Calculated properties

1. Ca3PBi (P-6m2): PBE density 3.252 g/cm³, mean distance to the nearest neighbour 2.903 Å, lattice constant a 4.853 Å, lattice constant c 9.017 Å, mean distance from the Ca site to its first shell of neighbours 2.810 Å
2. Hf2Au (I4/mmm), +1.5% biaxial strain in (001), no Poisson relaxation: PBEsol (remark: without LO-TO splitting) highest zone-center phonon 160 cm⁻¹
3. Zr2Mo5CrN8 (P2/m), 6 GPa: SCAN density of states within about 0.4 eV of the Fermi level 0.434 states/eV per atom
4. In3Ga2BN6 (P3m1), 5 GPa: PBE (remark: doubtful: the gap is so narrow that the bands may be inverted) hole mass (harmonic mean over directions) 0.202 m_e
5. InScO3 (P63/mmc), lattice parameters set to InGaO3 values: HSE06 theoretical smallest direct gap 4.673 eV
6. Cu4CdCaSn2S8 (P-42m): PET-OMat-S (machine-learned potential) bulk modulus 60 GPa
7. rock-salt KF, +2.4% biaxial strain in (001), no Poisson relaxation: LDA lowest optical phonon at the zone centre (negative if imaginary) 175.6 cm⁻¹
8. InGa5N2As4 (Pm): PET-OMAD-S (machine-learned potential) bulk modulus 82 GPa
9. ordered Hf0.25Ti0.75Si2 (C222), (001) in-plane biaxial strain of +2%: SevenNet-l3i5 (machine-learned potential) volume 15.0 Å³ per atom
10. ordered Sn0.5Ge0.5F4 (C2/m): PBE+D3(BJ) theoretical band gap 3.31 eV
11. Sr2CdAlBi4 (I-4m2), on the lattice of Sr2CdInBi4: LAK density of states within about 0.2 eV of the Fermi level 0.256 states/eV per atom
12. lithium niobate-type ZnGeO3, (10-10) in-plane biaxial strain of +2%: PBE electron effective mass 0.19 electron masses